DFT results

When the (010) face of AgCuS (silver copper sulfide) in Pnma, No. 62 (5.9-Å-thick slab) is calculated with GGA-PBEsol, the surface energy σ is 0.35 J/m2.